DFT results

Within r2SCAN+rVV10, PtIrGeSi (Pm) (-0.75% biaxial strain in the (010) plane) is found to have a calculated VBM–CBM gap of 0.0 eV. Sc₄CSeS₂ (No. 2) (under biaxial strain of +1.2% in the (001) plane) was studied in HSE06, where its calculated VBM–CBM gap equals 0.0 eV. SbGaO₃ (No. 62) was studied in r²SCAN, where its calculated VBM–CBM gap equals 2.5 eV. Within r²SCAN, Bi2Al3P3S3 (Pmm2) (remark: doubtful: the gap is so narrow that the bands may be crossed or inverted) is found to have a calculated VBM–CBM gap of 0.1 eV. TaSrH₇ (No. 11) was studied in r2SCAN0, where its calculated VBM–CBM gap equals 3.5 eV. Within HISS, Mo₂WNb (No. 225) (same cell size and shape as NbWCr₂) is found to have a calculated VBM–CBM gap of 0.0 eV. CuAu₃ (No. 139) was studied in r²SCAN, where its calculated VBM–CBM gap equals 0.0 eV. Experimentally, CuAu3 (ordered L1_2, Pm-3m) has a band gap of 0 eV (metallic, no gap). Within TM, Pt₄TaS₇Se₃ (No. 156) (shear strain of +4.5% between the [1-100] and [0001] directions) is found to have a calculated VBM–CBM gap of 0.0 eV.